Calculated properties

At the r2SCAN-D4/SMD//B3LYP-D4 level, the aqueous cleavage of the Ge-O bond of Ge(GeH3)(OH)2-OGeH3 (a cluster model of germanium's native oxide) by H3PO4 (3 further explicit waters, etchant at 1 mol/L, associative path) (remark: this method missed its lab check; the change with temperature is unreliable) shows a log10 of the pseudo-first-order Eyring rate constant per bond in s⁻¹ at 80 °C and 1 mol/L etchant of 5.1 and a log10 of the pseudo-first-order Eyring rate constant per bond in s⁻¹ at 160 °C and 1 mol/L etchant of 4.4.

According to ωB97M-V/C-PCM//B3LYP-D4, the aqueous cleavage of the Si-N bond of SiF3-NHBH2 (a cluster model of SiBN) by HF (3 further explicit waters, etchant at 1 mol/L, associative path) (remark: this method missed its lab check; the change with temperature is unreliable; ωB97M-V's Si-N barriers are far below those from measured etch rates) has a log10 of the pseudo-first-order Eyring rate constant per bond in s⁻¹ at 80 °C and 1 mol/L etchant of 3.3.

At the LC-ωPBE-D3(BJ)/SMD//B3LYP-D4 level, aqueous H$_{2}$O$_{2}$/HCl oxidation of the corner Si(OH)-Si bond on an H-terminated Si10 cage representing Si(111) (3 extra waters included explicitly, relative to the preassociated etchant at 1 M, multistep oxidation path) (remark: this method missed its lab check; the change with temperature is unreliable) shows a lg(k/s⁻¹) per bond from Eyring theory at 80 °C and c(preassociated etchant) = 1 mol/L of -8.9.

According to LC-ωPBE-D3(BJ)/SMD//B3LYP-D4, the aqueous-phase Si-O bond-breaking reaction between the H$_{2}$PO$_{4}$⁻ anion and Si(OH)F$_{2}$-OH (associative attack at 1 molar etchant, with 3 more water molecules included explicitly) (remark: this method missed its lab check; the change with temperature is unreliable) has a log10 of the pseudo-first-order Eyring rate constant per bond in s⁻¹ at 80 °C and 1 mol/L etchant of 6.5 and a log10 of the pseudo-first-order Eyring rate constant per bond in s⁻¹ at 160 °C and 1 mol/L etchant of 6.2.

According to PBE0-D3(BJ)/SMD//B3LYP-D4, the aqueous cleavage of the Si-O bond of SiF3-OSi(OH)3 (a cluster model of SiO2) by H3PO4 (6 further explicit waters, etchant at 1 mol/L, associative path) (remark: this method missed its lab check; the change with temperature is unreliable; a lower path may exist) has a log10 of the pseudo-first-order Eyring rate constant per bond in s⁻¹ at 80 °C and 1 mol/L etchant of 4.6 and a log10 of the pseudo-first-order Eyring rate constant per bond in s⁻¹ at 160 °C and 1 mol/L etchant of 4.0.

At the DLPNO-CCSD(T)/CBS//B3LYP-D4 plus ωB97M-V/SMD solvation level, the aqueous cleavage of the Si-Ge bond of SiH3-GeH3 (a cluster model of SiGe) by HF with H3O⁺ (3 further explicit waters, etchant at 1 mol/L, its parts already together, direct path with no adduct) (remark: this method missed its lab check; the change with temperature is unreliable; ωB97M-V's barriers for Ge and SiGe are far above those from measured etch rates) shows a lg(k/s⁻¹) per bond from Eyring theory at 80 °C and c(preassociated etchant) = 1 mol/L of -7.2.

At the ωB97M-V/C-PCM//B3LYP-D4 level, Ge–Si bond cleavage in Ge(OH)$_{3}$-SiH$_{3}$ (SiGe cluster model) by OH⁻ and N(CH$_{3}$)$_{4}$⁺ in aqueous solution (associative reaction path, 1 M etchant as a preformed complex, 3 added explicit waters) (remark: this method missed its lab check; the change with temperature is unreliable; ωB97M-V's barriers for Ge and SiGe are far above those from measured etch rates) shows a lg(k/s⁻¹) per bond from Eyring theory at 80 °C and c(preassociated etchant) = 1 mol/L of 0.7.

According to PBE0-D3(BJ)/SMD//B3LYP-D4, aqueous F⁻ attack on the Si-H bond of SiH$_{2}$(SiH$_{3}$)-H, a cluster model of silicon, in the presence of NH$_{4}$⁺ (associative reaction path, 1 M etchant as a preformed complex, 3 added explicit waters) (remark: this method missed its lab check; the change with temperature is unreliable) has a lg(k/s⁻¹) per bond from Eyring theory at 80 °C and c(preassociated etchant) = 1 mol/L of -1.0.

At the DLPNO-CCSD(T)/CBS//B3LYP-D4 plus ωB97M-V/SMD solvation level, the breaking of the Si-O bond in a cluster model of SiO$_{2}$, SiF$_{3}$-OSiH$_{3}$, on reaction with HF$_{2}$⁻ in the aqueous phase (without additional explicit water molecules, etchant 1 mol L⁻¹, associative route) (remark: this method missed its lab check; the change with temperature is unreliable; with so few waters the barrier may be far off) shows a log10 of the pseudo-first-order Eyring rate constant per bond in s⁻¹ at 80 °C and 1 mol/L etchant of 2.3.

At the PBE0-D3(BJ)/SMD//B3LYP-D4 level, the aqueous cleavage of the Si-N bond of Si(OSiH3)2(NH2)-NHSiH3 (a cluster model of silicon oxynitride) by HF with H3PO4 (3 further explicit waters, etchant at 1 mol/L, its parts already together, associative path) (remark: this method missed its lab check; the change with temperature is unreliable; probably overstates the barrier, as another protonated group would leave first; ωB97M-V's Si-N barriers are far below those from measured etch rates) shows a lg(k/s⁻¹) per bond from Eyring theory at 80 °C and c(preassociated etchant) = 1 mol/L of 2.5 and a lg(k/s⁻¹) per bond from Eyring theory at 160 °C and c(preassociated etchant) = 1 mol/L of 4.6.

According to PBE0-D3(BJ)/SMD//B3LYP-D4, the aqueous cleavage of the B-O bond of BF2-OSi(OH)3 (a cluster model of borosilicate glass) by water (helped by H3PO4) (3 further explicit waters, etchant at 1 mol/L, associative path) (remark: this method missed its lab check; the change with temperature is unreliable; a deeper minimum may come first, from which it would be higher) has a log10 of the pseudo-first-order Eyring rate constant per bond in s⁻¹ at 80 °C and 1 mol/L etchant of 5.9 and a log10 of the pseudo-first-order Eyring rate constant per bond in s⁻¹ at 160 °C and 1 mol/L etchant of 7.4.

At the ωB97M-V/C-PCM//B3LYP-D4 level, the Si-O bond-breaking step in wet etching of low-k OSG (modeled by the Si(CH$_{3}$)F$_{2}$-OSiH$_{3}$ cluster) by HF plus H$_{3}$O⁺ in water (associative reaction path, 1 M etchant as a preformed complex, 3 added explicit waters) (remark: this method missed its lab check; the change with temperature is unreliable) shows a lg(k/s⁻¹) per bond from Eyring theory at 80 °C and c(preassociated etchant) = 1 mol/L of -1.1.

At the LC-ωPBE-D3(BJ)/SMD//B3LYP-D4 level, hydrolytic Si-O cleavage of SiF$_{3}$-OB(OH)$_{2}$ (a cluster representing borosilicate glass) by aqueous acid (H$_{3}$O⁺) (associative attack at 1 molar etchant, with 3 more water molecules included explicitly) (remark: this method missed its lab check; the change with temperature is unreliable; probably too high, as the hydronium must stay beside the bond) shows a log10 of the pseudo-first-order Eyring rate constant per bond in s⁻¹ at 80 °C and 1 mol/L etchant of 1.6 and a log10 of the pseudo-first-order Eyring rate constant per bond in s⁻¹ at 160 °C and 1 mol/L etchant of 1.7.

According to LC-ωPBE-D3(BJ)/SMD//B3LYP-D4, the aqueous cleavage of the Sn-O bond of Sn(OH)3-OSn(OH)3 (a cluster model of SnO2) by H3PO4 (6 further explicit waters, etchant at 1 mol/L, a path on which the metal first binds the new group) (remark: this method missed its lab check; the change with temperature is unreliable; the metal has fewer neighbors than in many solids, so may react far more easily than its film; the metal may hold too few waters; ωB97M-V's barriers on metals are below measured ones; forms with a further bridge, which can be much lower, were left out) has a log10 of the pseudo-first-order Eyring rate constant per bond in s⁻¹ at 80 °C and 1 mol/L etchant of 2.6 and a log10 of the pseudo-first-order Eyring rate constant per bond in s⁻¹ at 160 °C and 1 mol/L etchant of 4.6.

According to ωB97M-V/SMD//B3LYP-D4, H$_{3}$PO$_{4}$ attack on an YCl$_{2}$(H$_{2}$O)-OY(OH)$_{2}$(H$_{2}$O) cluster representing Y$_{2}$O$_{3}$ with Y–O bond rupture in aqueous medium (3 additional explicit water molecules, 1 M etchant, pathway in which the metal first binds the incoming group) (remark: this method missed its lab check; the change with temperature is unreliable; the metal has fewer neighbors than in many solids, so may react far more easily than its film; the metal may hold too few waters; ωB97M-V's barriers on metals are below measured ones; forms with a further bridge, which can be much lower, were left out) has a log10 of the pseudo-first-order Eyring rate constant per bond in s⁻¹ at 80 °C and 1 mol/L etchant of 5.3 and a log10 of the pseudo-first-order Eyring rate constant per bond in s⁻¹ at 160 °C and 1 mol/L etchant of 6.5.

At the r2SCAN-D4/SMD//B3LYP-D4 level, the aqueous cleavage of the Si-Si bond of Si(OH)2-Si on an edge of a ten-atom cage cut from silicon and capped with H, as on a (100) face (a cluster model of silicon) by acid hydrolysis with H3O⁺ (3 further explicit waters, etchant at 1 mol/L, direct path with no adduct) (remark: this method missed its lab check; the change with temperature is unreliable; probably too high, as the hydronium must stay beside the bond) shows a log10 of the pseudo-first-order Eyring rate constant per bond in s⁻¹ at 80 °C and 1 mol/L etchant of -6.2 and a log10 of the pseudo-first-order Eyring rate constant per bond in s⁻¹ at 160 °C and 1 mol/L etchant of -4.8.

According to ωB97M-V/C-PCM//B3LYP-D4, the Ti-N bond cleavage of TiF$_{3}$-NHTi(OH)$_{3}$ by aqueous HO$_{2}$⁻ with retention of its O-O bond, as a cluster model of the oxidised surface of a nitride of Ti (3 additional explicit water molecules, 1 M etchant, pathway in which the metal first binds the incoming group) (remark: this method missed its lab check; the change with temperature is unreliable; the metal has fewer neighbors than in many solids, so may react far more easily than its film; the metal may hold too few waters; ωB97M-V's barriers on metals are below measured ones; forms with a further bridge, which can be much lower, were left out) has a log10 of the pseudo-first-order Eyring rate constant per bond in s⁻¹ at 80 °C and 1 mol/L etchant of 7.3.

At the DLPNO-CCSD(T)/CBS//B3LYP-D4 plus ωB97M-V/SMD solvation level, Si-N bond scission by aqueous HF in Si(NH$_{2}$)$_{2}$(OH)-NHSiH$_{3}$ (a model cluster for Si3N4) (associative attack at 1 molar etchant, with 2 more water molecules included explicitly) (remark: this method missed its lab check; the change with temperature is unreliable; probably overstates the barrier, as another protonated group would leave first; a deeper minimum may come first, from which it would be higher; ωB97M-V's Si-N barriers are far below those from measured etch rates) shows a log10 of the pseudo-first-order Eyring rate constant per bond in s⁻¹ at 80 °C and 1 mol/L etchant of 4.8.

According to r2SCAN-D4/SMD//B3LYP-D4, H$_{3}$PO$_{4}$ attack on a Si(OH)F$_{2}$-OSiH$_{3}$ cluster representing SiO$_{2}$ with Si–O bond rupture in aqueous medium (microsolvated with 1 extra H2O, 1 mol·L⁻¹ etchant, associative (via adduct)) (remark: this method missed its lab check; the change with temperature is unreliable) has a log10 of the pseudo-first-order Eyring rate constant per bond in s⁻¹ at 80 °C and 1 mol/L etchant of 3.6 and a log10 of the pseudo-first-order Eyring rate constant per bond in s⁻¹ at 160 °C and 1 mol/L etchant of 3.6.

According to r2SCAN-D4/SMD//B3LYP-D4, the aqueous cleavage of the Hf-O bond of Hf(OH)3-OY(OH)2(H2O) (a cluster model of doped or mixed HfO2) by water (neat H₂O, hydrolytic route, 3 added explicit H₂O) (remark: this method missed its lab check; the change with temperature is unreliable; the metal has fewer neighbors than in many solids, so may react far more easily than its film; the metal may hold too few waters; ωB97M-V's barriers on metals are below measured ones; forms with a further bridge, which can be much lower, were left out) has a per-bond log10 TST rate (rate in s⁻¹) in water alone at T = 80 °C of 6.2 and a per-bond log10 TST rate (rate in s⁻¹) in water alone at T = 160 °C of 7.6.

At the LC-ωPBE-D3(BJ)/SMD//B3LYP-D4 level, the cleavage of the Si-H bond of Si(GeH$_{3}$)$_{3}$-H (a cluster model of SiGe) by OH⁻ with N(CH$_{3}$)$_{4}$⁺ in aqueous solution (associative reaction path, 1 M etchant as a preformed complex, 3 added explicit waters) (remark: this method missed its lab check; the change with temperature is unreliable) shows a lg(k/s⁻¹) per bond from Eyring theory at 80 °C and c(preassociated etchant) = 1 mol/L of -0.6.

According to PBE0-D3(BJ)/SMD//B3LYP-D4, the breaking of the Si-N bond in a cluster model of SiCN, Si(CH$_{3}$)$_{3}$-NHSiH$_{3}$, on reaction with H$_{2}$F$_{3}$⁻ in the aqueous phase (1 M etchant, +3 explicit H2O, direct reaction, no adduct formed) (remark: this method missed its lab check; the change with temperature is unreliable; ωB97M-V's Si-N barriers are far below those from measured etch rates) has a log10 of the pseudo-first-order Eyring rate constant per bond in s⁻¹ at 80 °C and 1 mol/L etchant of 2.4.

At the PBE0-D3(BJ)/SMD//B3LYP-D4 level, the wet-etch step in which HF and H$_{3}$O⁺ in water jointly break the Ge-O bond of the SiGe cluster model GeH(SiH$_{3}$)$_{2}$-OH (associative reaction path, 1 M etchant as a preformed complex, 3 added explicit waters) (remark: this method missed its lab check; the change with temperature is unreliable; rough, as its top isn't a saddle) shows a lg(k/s⁻¹) per bond from Eyring theory at 80 °C and c(preassociated etchant) = 1 mol/L of 9.0.

At the ωB97M-V/C-PCM//B3LYP-D4 level, the aqueous cleavage of the Ge-Ge bond of Ge(GeH3)(OH)F-GeH3 (a cluster model of germanium) by water (3 further explicit waters, in pure water, associative path) (remark: this method missed its lab check; the change with temperature is unreliable; ωB97M-V's barriers for Ge and SiGe are far above those from measured etch rates) shows a per-bond log10 TST rate (rate in s⁻¹) in water alone at T = 80 °C of -9.9 and a per-bond log10 TST rate (rate in s⁻¹) in water alone at T = 160 °C of -7.4.

According to LC-ωPBE-D3(BJ)/SMD//B3LYP-D4, H$_{3}$O⁺-mediated In–As bond hydrolysis in In(OH)$_{2}$(H$_{2}$O)–AsH$_{2}$ (InAs cluster model) in aqueous solution (with 6 extra water molecules treated explicitly, 1 mol L⁻¹ etchant, via hydrolysis) (remark: this method missed its lab check; the change with temperature is unreliable; the metal has fewer neighbors than in many solids, so may react far more easily than its film; the metal may hold too few waters; ωB97M-V's barriers on metals are below measured ones) has a log10 of the pseudo-first-order Eyring rate constant per bond in s⁻¹ at 80 °C and 1 mol/L etchant of 1.8 and a log10 of the pseudo-first-order Eyring rate constant per bond in s⁻¹ at 160 °C and 1 mol/L etchant of 3.8.

At the ωB97M-V/C-PCM//B3LYP-D4 level, the bond-cleaving attack of water, assisted by NH$_{3}$, on the Si–N bond of the SiON cluster model Si(OSiH$_{3}$)$_{2}$(NH$_{2}$)-NHSiH$_{3}$ in the aqueous phase (associative attack at 1 molar etchant, with 3 more water molecules included explicitly) (remark: this method missed its lab check; the change with temperature is unreliable; probably overstates the barrier, as another protonated group would leave first; ωB97M-V's Si-N barriers are far below those from measured etch rates) shows a log10 of the pseudo-first-order Eyring rate constant per bond in s⁻¹ at 80 °C and 1 mol/L etchant of 1.8.

According to LC-ωPBE-D3(BJ)/SMD//B3LYP-D4, Ge–H cleavage of GeF$_{3}$-H by F⁻ (in water) (associative attack at 1 molar etchant, with 3 more water molecules included explicitly) (remark: this method missed its lab check; ωB97M-V's barriers for Ge and SiGe are far above those from measured etch rates) has a log10 of the pseudo-first-order Eyring rate constant per bond in s⁻¹ at 25 °C and 1 mol/L etchant of -4.1.

According to LC-ωPBE-D3(BJ)/SMD//B3LYP-D4, the aqueous cleavage of the Si-O bond of SiF3-OHf(OH)3 (a cluster model of a silicate of Hf) by HF with H3O⁺ (3 further explicit waters, etchant at 1 mol/L, its parts already together, associative path) (remark: this method missed its lab check; the change with temperature is unreliable; the metal has fewer neighbors than in many solids, so may react far more easily than its film; the metal may hold too few waters; forms with a further bridge, which can be much lower, were left out) has a lg(k/s⁻¹) per bond from Eyring theory at 80 °C and c(preassociated etchant) = 1 mol/L of 6.7.

According to r2SCAN-D4/SMD//B3LYP-D4, the H$_{3}$PO$_{4}$-facilitated reaction of water with Si(OH)$_{3}$-H that breaks the Si–H bond in aqueous solution (associative attack at 1 molar etchant, with 3 more water molecules included explicitly) (remark: this method missed its lab check; the change with temperature is unreliable) has a log10 of the pseudo-first-order Eyring rate constant per bond in s⁻¹ at 80 °C and 1 mol/L etchant of -0.6 and a log10 of the pseudo-first-order Eyring rate constant per bond in s⁻¹ at 160 °C and 1 mol/L etchant of 0.1.

At the LC-ωPBE-D3(BJ)/SMD//B3LYP-D4 level, the aqueous cleavage of the Si-B bond of SiF3-BH3⁻ (a cluster model of boron-doped silicon) by HF2⁻ (3 further explicit waters, etchant at 1 mol/L, associative path) (remark: this method missed its lab check; the change with temperature is unreliable; continuum solvation is poor at so high a charge) shows a log10 of the pseudo-first-order Eyring rate constant per bond in s⁻¹ at 80 °C and 1 mol/L etchant of -4.8.

According to ωB97M-V/C-PCM//B3LYP-D4, the aqueous cleavage of the Ge-O bond of Ge(OH)3-OGe(OH)3 (a cluster model of GeO2) by HF (6 further explicit waters, etchant at 1 mol/L, associative path) (remark: this method missed its lab check; the change with temperature is unreliable) has a log10 of the pseudo-first-order Eyring rate constant per bond in s⁻¹ at 80 °C and 1 mol/L etchant of 7.6.

According to ωB97M-V/C-PCM//B3LYP-D4, the aqueous cleavage of the Si-Ge bond of Si(OH)2-Ge on an edge of a ten-atom cage cut from silicon and capped with H, as on a (100) face, with Si elsewhere (a cluster model of SiGe) by OH⁻ (3 further explicit waters, etchant at 1 mol/L, associative path) (remark: this method missed its lab check; the change with temperature is unreliable; ωB97M-V's barriers for Ge and SiGe are far above those from measured etch rates) has a log10 of the pseudo-first-order Eyring rate constant per bond in s⁻¹ at 80 °C and 1 mol/L etchant of 4.7.